Calculated properties

* FeCr2O4 in Cmcm: r²SCAN+U (remark: has imaginary modes) min. phonon freq. (imag. as negative) -39 1/cm, highest phonon frequency ω_max 680 1/cm, highest Γ-point LO phonon wavenumber 668 1/cm
* Ba3CrS5 in #193: r²SCAN+rVV10 (remark: has imaginary modes) min. phonon freq. (imag. as negative) -139 1/cm, highest phonon frequency ω_max 330 1/cm